Within r2SCAN meta-GGA, an O atom (bonded to 2 In and 2 Zn at 1.97 to 2.28 Å) in amorphous indium-zinc oxide (5:1 In:Zn) (pristine, quenched model 4) (remark: such values missed their lab check; a learned potential made the glass; the sign means little, as η is near 1) is found to have a ¹⁷O QCC (C_Q) of -3.09 MHz and an asymmetry parameter of the nuclear quadrupole interaction of 0.91.
An O atom (bonded to 3 In and 1 Zn; 3.06 Å from the defect) at an O vacancy holding two H (charge +2; as one H on metal and a hydroxyl; the missing O was bonded to 1 In, 1 Ga and 1 Zn; nearest metals Zn at 1.9 Å, Ga at 1.9 Å, In at 2.3 Å, Ga at 3.3 Å and In at 3.7 Å) in amorphous indium gallium zinc oxide with an atomic ratio of In:Ga:Zn = 3:2:1 was studied in r2SCAN meta-GGA (remark: such values missed their lab check; a learned potential made the glass; the sign means little, as η is near 1), where its ¹⁷O QCC (C_Q) equals -1.95 MHz and its asymmetry parameter of the nuclear quadrupole interaction equals 0.93.
Within HSE06 on r²SCAN geometries, an O atom (bonded to 3 Ga; 3.73 Å from the defect) at an O vacancy holding two H (charge +2; as one H on metal and a hydroxyl; the missing O was bonded to 2 Ga and 1 Zn; nearest metals Zn at 1.7 Å, Ga at 1.8 Å, Ga at 3.1 Å, Ga at 3.3 Å and Ga at 3.3 Å) in amorphous gallium-zinc oxide (2:1 Ga:Zn) (remark: such values missed their lab check; a learned potential made the glass; includes a lasting rearrangement of the glass) is found to have a ¹⁷O QCC (C_Q) of 4.39 MHz.
Within r2SCAN meta-GGA, an O atom (bonded to 4 In; 3.13 Å from the defect) at an O vacancy holding two H (charge +2; as one H on metal and a hydroxyl; the missing O was bonded to 4 In; nearest metals In at 1.9 Å, In at 2.4 Å, In at 2.5 Å, In at 2.9 Å and Zn at 3.5 Å) in amorphous indium-zinc oxide (2:1 In:Zn) (remark: such values missed their lab check; a learned potential made the glass; the sign means little, as η is near 1) is found to have a ¹⁷O QCC (C_Q) of 2.47 MHz and an asymmetry parameter of the nuclear quadrupole interaction of 0.91.
An O atom (bonded to 2 Ga; to 1 In and 2 Ga without the defect; 3.71 Å from the defect) at an O vacancy holding two H (charge 0; as two H on metals; the missing O was bonded to 2 In and 1 Ga; nearest metals Ga at 1.9 Å, Ga at 2.7 Å, In at 2.9 Å, Ga at 3.2 Å and In at 3.3 Å) in amorphous indium-gallium oxide (1:2 In:Ga) was studied in r2SCAN meta-GGA (remark: such values missed their lab check; a learned potential made the glass), where its ¹⁷O QCC (C_Q) equals 3.95 MHz and its asymmetry parameter of the nuclear quadrupole interaction equals 0.83.
An O atom (bonded to 3 In and 1 Ga; 3.12 Å from the defect) at an O vacancy with one H 2.5 Å away (charge -1; as H on metal; the missing O was bonded to 3 In and 1 Zn; the metals nearest to the vacant site are In at 1.6 Å, In at 1.8 Å, Zn at 2.7 Å, In at 2.7 Å and In at 3.3 Å) in amorphous indium gallium zinc oxide with an atomic ratio of In:Ga:Zn = 5:1:3 was studied in r2SCAN meta-GGA (remark: such values missed their lab check; a learned potential made the glass; metals trap two of the electrons, and in HSE06 such forms are almost never as stable as charge +1), where its ¹⁷O QCC (C_Q) equals -1.77 MHz and its asymmetry parameter of the nuclear quadrupole interaction equals 0.45.
Within HSE06 on r²SCAN geometries, an O atom (bonded to 2 In and 1 Ga at 1.82 to 2.20 Å) in amorphous indium-gallium oxide (3:1 In:Ga) (pristine, quenched model 7) (remark: such values missed their lab check; a learned potential made the glass) is found to have a ¹⁷O QCC (C_Q) of 3.84 MHz.
Within HSE06 on r²SCAN geometries, an O atom (bonded to 3 In and 1 Ga; 3.03 Å from the defect) at an O vacancy with one H 4.0 Å away (charge -1; as H on metal; the missing O was bonded to 2 In and 1 Ga; the metals nearest to the vacant site are Zn at 1.7 Å, In at 2.0 Å, In at 2.5 Å, Zn at 3.0 Å and Ga at 3.5 Å) in non-crystalline InGaZnO<sub>4</sub> formed by cooling at 270 kelvin per picosecond (remark: such values missed their lab check; a learned potential made the glass; it may ionize in a larger cell; metals trap two of the electrons, and in HSE06 such forms are almost never as stable as charge +1) is found to have a ¹⁷O QCC (C_Q) of -2.50 MHz.
An O atom (bonded to 2 In and 1 Ga; 2.76 Å from the defect) at an O vacancy (charge +2; the missing O was bonded to 4 In; nearest metals In at 2.1 Å, In at 2.4 Å, In at 2.4 Å, In at 2.7 Å and In at 3.6 Å) in amorphous indium gallium zinc oxide with an atomic ratio of In:Ga:Zn = 10:1:1 was studied in HSE06 on r²SCAN geometries (remark: such values missed their lab check; a learned potential made the glass), where its ¹⁷O QCC (C_Q) equals 3.32 MHz.
An O atom (bonded to 1 Ga and 3 Zn at 1.82 to 2.19 Å) in amorphous gallium-zinc oxide (1:2 Ga:Zn) (pristine, quenched model 4) was studied in HSE06 on r²SCAN geometries (remark: such values missed their lab check; a learned potential made the glass), where its ¹⁷O QCC (C_Q) equals -2.66 MHz.
An O atom (bonded to 2 Ga and 1 Zn; 3.84 Å from the defect) (the higher in coupling of 2 such) at interstitial H (charge +1; as a hydroxyl; nearest metals Ga at 2.4 Å, Ga at 2.5 Å, Ga at 2.9 Å, Ga at 3.0 Å and Ga at 3.0 Å) in amorphous Ga-Zn oxide (Ga:Zn = 5:1) was studied in HSE06 on r²SCAN geometries (remark: such values missed their lab check; a learned potential made the glass), where its ¹⁷O QCC (C_Q) equals 5.81 MHz.
An O atom (bonded to 2 In and 2 Ga at 1.91 to 2.42 Å) in amorphous indium-gallium oxide (2:1 In:Ga) (pristine, quenched model 4) was studied in HSE06 on r²SCAN geometries (remark: such values missed their lab check; a learned potential made the glass), where its ¹⁷O QCC (C_Q) equals 3.18 MHz.